DFT results

| Crystal | Case | Functional | Remark | ΔE_rxn (separated reactants → adsorbed products) [eV] |
|---|---|---|---|---|
| clean Ru(0001) | reaction Ru(C6H6)(chd) → Ru(chd)* + C6H6* (Ru(C6H6)(chd) = (benzene)(1,3-cyclohexadiene)ruthenium) at a full inhibitor layer of (dimethylamino)trimethylsilane (bound by SiMe3(NMe2) → SiC5H14N* + ½ H2; 1.9 per nm²), supercell area of 1.57 nm² | rev-vdW-DF2//r2SCAN+rVV10 | not checked against measurements; the inhibitors move aside, over an unknown barrier | -0.79 |